Compound & Case & Theory & Intrinsic atomic orbital charge on Ca [e] & Intrinsic atomic orbital charge on the SO4 ligand [e] & Mean intrinsic atomic orbital charge per water ligand [e] & Intrinsic atomic orbital charge on the hydroxide ligand [e] & Intrinsic atomic orbital charge on the most positive H [e] \\
\hline
[Ca(SO₄)(OH)(H₂O)₅]− in water & distorted pentagonal bipyramidal, singlet, ligand bound by 1 sulfuryl O; ligand, in any protonation state: sulfate & ωB97M-V/SMD//B3LYP-D4 with no outer waters & 1.77 & -1.77 & -0.05 & -0.73 & 0.428 \\